DFT results

PBE predicts that the (11$\bar{2}$0) surface plane of CdZn$_{3}$S$_{2}$Se$_{2}$ (#156) (8.0 Å film) has an electron affinity of 3.97 eV. PBE predicts that the (11$\bar{2}$0) surface plane of TaNbC$_{2}$ (#187) (7.4 Å film) (remark: doubtful: it includes the strain energy of another functional's geometry) has an E$_{surf}$ of 2.29 J m⁻².